DFT results

CaTi2Ir2 (I4/mmm), (100) surface plane, 6.3-Å-thick slab; r2SCAN meta-GGA; density of states within about 0.2 eV of the Fermi energy 0.957 states/eV per atom
CoPd3Ni4 (I4/mmm), (100) surface, 7.4 Å film; r2SCAN meta-GGA; density of states within about 0.2 eV of the Fermi energy 1.045 states/eV per atom; spin polarization ratio near the Fermi energy -73.79 %; largest atomic spin magnetic moment 2.191 μ_B
MgPd5Al4 (P4/mmm), (110) surface plane, 6.4-Å-thick slab; r2SCAN meta-GGA; density of states within about 0.2 eV of the Fermi energy 0.355 states/eV per atom
Nb2VC2 (C2/m), (001) surface plane, 11.0-Å-thick slab; GGA-PBEsol; density of states within about 0.2 eV of the Fermi energy 0.672 states/eV per atom
Fe6CoPd5 (Immm), (001) surface plane, 16.8-Å-thick slab; GGA-PBEsol; density of states within about 0.2 eV of the Fermi energy 0.760 states/eV per atom; spin polarization ratio near the Fermi energy -62.78 %; largest atomic spin magnetic moment 3.048 μ_B
Gd2Au2Sn (P4/mbm), (100) surface, 3.9 Å film; PBEsol+SOC (remark: doubtful); density of states within about 0.2 eV of the Fermi energy 1.652 states/eV per atom
YScGa, (100) film, about 8 Å thick (on the ordered crystal's own axes), with Cd for the outermost Ga; r2SCAN meta-GGA; density of states within about 0.2 eV of the Fermi energy 1.312 states/eV per atom
Sn3Se4 (R-3m), sheet, 1-layer-thick film; rVV10 (remark: doubtful); density of states within about 0.2 eV of the Fermi energy 0.579 states/eV per atom
Co2Ni3 (I4/mmm), (110) surface plane, 6.9-Å-thick slab; GGA-PBEsol; density of states within about 0.2 eV of the Fermi energy 1.236 states/eV per atom; spin polarization ratio near the Fermi energy -73.71 %; largest atomic spin magnetic moment 1.908 μ_B
LaPd4Sn6 (I-42m), (001) surface plane, 15.0-Å-thick slab; HISS; density of states within about 0.2 eV of the Fermi energy 0.338 states/eV per atom
VCoNi2Si5 (Imm2), (010) surface plane, 7.6-Å-thick slab; TM; density of states within about 0.2 eV of the Fermi energy 0.418 states/eV per atom
PdNi2B (Cmcm), (001) surface, 13.3 Å film; EV93; density of states within about 0.2 eV of the Fermi energy 0.643 states/eV per atom